Simulation summary

Meep, on r2SCAN run on NaPb3O6 [No. 146] finished: WGP extinction ratio at 248 nm = 15.1 dB, TM transmittance of the wire-grid polarizer at 248 nm = 52 %
Meep, on r2SCAN run on ZrCu4Al2 [No. 139] finished: WGP extinction ratio at 248 nm = 23.6 dB, TM transmittance of the wire-grid polarizer at 248 nm = 47 %